monoclinic hafnium oxide (P2_1/c), complex of substitutional C on the O site and substitutional S on the O site, charge +2, on the O site with 3 Hf at 2.04 to 2.14 Å, atom: C with 1 O at 1.53 Å, 1 S at 1.84 Å and 2 Hf at 2.16 to 2.30 Å, part of the defect | PBEsol ΔSCF on r²SCAN geometries (remark: such values missed their lab check) | C 1s binding energy minus that of interstitial carbon in charge state +4 -6.68 eV
pristine (0001) facet of β-phase Si3N4, C atom (in C5MoO5; bonded to O and Mo, and to N of the surface; C-O 1.27 Å, C-Mo 2.06 Å, C-surface N 1.44 Å) of reacted Mo(CO)6 (split into C5MoO5 (on N and Si) and CO (on N and Si)), θ = 0.67 nm⁻² | PBEsol ΔSCF on r²SCAN+rVV10 geometries (remark: not checked against measurements; the surface is metastable, as it has a lower form; other products may be lower; less sure, as electrons probably drifted into a level that the hole pulls down) | core-level C 1s binding-energy shift relative to C bonded to O and Mo in gaseous hexacarbonylmolybdenum -0.71 eV